{"compound": "PtNiAgAl3", "space_group": "#156", "method": "DFT (PBEsol)", "remark": "without LO-TO splitting", "top optical phonon [cm-1]": 366}